## Pb2Mg5S4Se3 (R3m), on the lattice of Hg2Mg5S4Se3
PBEsol results
hole mass (harmonic mean over directions): 1.390 m_e

## TaCo6Cu (P4/mmm), +1% uniaxial strain along [001]
PBEsol+DMFT results
largest lasting moment of a d shell in the paramagnet: 0.915 μB
largest instantaneous moment of a d shell: 1.629 μB
mass enhancement of the quasiparticles: 2.079